DFT results

Mg4ZnSe5 in R3m, No. 160 by r2SCAN meta-GGA → volume 25 Å³/atom
Ca3Ti2O7 in Cmc2_1, No. 36 by Boltzmann equation in the hybrid HSE06 → off-diagonal fraction κOD/κL at room temperature from phonon Boltzmann transport at the HSE06 level 32.33 %, ratio of largest to smallest principal lattice thermal conductivity at room temperature from the phonon Boltzmann equation at the HSE06 level 1.09, HSE06-BTE phonon thermal conductivity at room temperature, minimised over all directions 3.28 W/(m·K), average phonon linewidth as a percentage of frequency at room temperature from a BTE calculation at the HSE06 level 3.86 %, average lattice thermal conductivity at room temperature (HSE06) 3.48 W/(m·K)
Y2ZrO5 in Pnma, No. 62 by first-order quasi-harmonic phonons in HSE06 (with r2SCAN's k-mesh correction) → vibrationally corrected HSE06 volume V at room temperature 11.83 Å³/atom, absolute ratio of negative- to positive-Grüneisen mode contributions to thermal expansion at room temperature (HSE06) 0.00 %
Cu in Fm-3m, No. 225, (331) surface by GGA-PBEsol → surface energy 1.9 J/m2 [experiment: Cu (Fm-3m): mean surface energy 1.67 J/m² (solid-vapour, used for boundary data at 1065 C)]
BiCu3S3 in P2_12_12_1, No. 19 by r2SCAN meta-GGA → net spin moment 0.0 μB per atom
ZrNb2C3 in P-3m1, No. 164, (01-12) surface by r2SCAN meta-GGA → E_vac − EF 3.5 eV
Na2MgSnS4 in I-4, No. 82 by r2SCAN meta-GGA → net spin moment 0.0 μB per atom
CaPb3 in Pm-3m, No. 221 by r2SCAN meta-GGA → modulus of rigidity 19 GPa, Young's modulus E 51 GPa
Cd5Te4S in R3m, No. 160 by r2SCAN meta-GGA → volume 33 Å³/atom
Hf4ZrN6 in C2/m, No. 12 by r2SCAN meta-GGA → volume 12 Å³/atom
scheelite-type CaSeO4 by r2SCAN+rVV10 → crystallographic density Dx 4.15 g/cc, formation energy with respect to competing phases -120 meV per atom, cohesive energy 4.57 eV atom⁻¹ [experiment: density 3.93 g/cm³ (tetragonal)]
Tl2TiO3 in Pnma, No. 62 by r2SCAN+U → ΔEf -2.1 eV atom⁻¹
CdAsP in Pna21 by r2SCAN meta-GGA → electronic contribution to the dielectric constant from r2SCAN 9.66
Zn4SeS3 in P-43m by r2SCAN meta-GGA → modulus of rigidity 34 GPa, Young's modulus E 89 GPa
La2Pt2O7 in Fd-3m, No. 227 by HSE06 hybrid DFT → volume 13 Å³/atom
alpha-ZnP2O6 by r2SCAN meta-GGA → r2SCAN Boltzmann-transport lattice thermal conductivity κl along the best-conducting direction at room temperature 7.78 W/(m·K)